DFT results

PBEsol predicts that cubic barium palladium oxide BaPdO$_{3}$ in No. 221 has a formation enthalpy of -1.40 eV/atom.
mBEEF gives CaCoGeSi2 in I4mm a formation enthalpy of -0.36 eV/atom.
PBEsol gives CdHgSe2 in I-42d a formation enthalpy of -0.38 eV/atom.
HSE06 predicts that tetragonal W-Cu compound W$_{3}$Cu$_{2}$ in No. 139 has a formation enthalpy of 0.43 eV/atom.
PBEsol gives tetragonal La-Zn compound La$_{3}$Zn in No. 123 a formation enthalpy of -0.14 eV/atom.
optB88-vdW predicts that triclinic Cu$_{2}$SSe$_{5}$Sn$_{2}$Y$_{2}$ in No. 1 (remark: doubtful: it includes the strain energy of another functional's geometry) has a formation enthalpy of -1.04 eV/atom.
PBEsol predicts that tetragonal Ta-Pd-Zn compound TaPd$_{6}$Zn in No. 123 has a formation enthalpy of -0.50 eV/atom.
r2SCAN gives monoclinic Al$_{3}$BP$_{2}$Sb$_{2}$ in No. 8 a formation enthalpy of -0.16 eV/atom.
PBEsol predicts that Mo3IrPt2 in P4/mmm has a formation enthalpy of -0.30 eV/atom.
PBEsol gives hexagonal Y-Ni-In-Al compound Y$_{3}$NiIn$_{2}$Al$_{3}$ in No. 189 a formation enthalpy of -0.58 eV/atom.
BLYP predicts that tetragonal Sc-Au-In compound Sc$_{2}$AuIn in No. 123 has a formation enthalpy of -0.65 eV/atom.
optPBE-vdW gives tetragonal strontium silver gold germanide SrAgAuGe$_{2}$ in No. 119 a formation enthalpy of -0.43 eV/atom.
SOGGA predicts that rhombohedral In$_{7}$P$_{6}$Sb in No. 160 (remark: doubtful: it includes the strain energy of another functional's geometry) has a formation enthalpy of -0.11 eV/atom.
TM predicts that orthorhombic Y-Sc-In compound Y$_{2}$ScIn$_{2}$ in No. 71 (remark: doubtful: it includes the strain energy of another functional's geometry) has a formation enthalpy of -0.43 eV/atom.
HSE06+D3(BJ) predicts that ZrTiTe6 in Pm has a formation enthalpy of -0.74 eV/atom.
WC gives tetragonal Ti-Ta-Ru compound TiTa$_{2}$Ru in No. 139 (remark: doubtful: it includes the strain energy of another functional's geometry) a formation enthalpy of -0.32 eV/atom.